Computed values

MgCu4P2 (R-3m) / DFT-r2SCAN / lattice parameter a 3.965 Å / c 21.04 Å / crystallographic density Dx 5.922 g/cm³ / average nearest-neighbor distance 2.387 Å / shortest Mg–X distance (X in the first shell) 2.821 Å / longest Mg bond length in the first coordination shell 3.017 Å
SrCaPd2Al4Si2 (C2), biaxial ε∥ = +1.2%, (100) plane / HSE03+SOC / computed band-gap energy 0.00 eV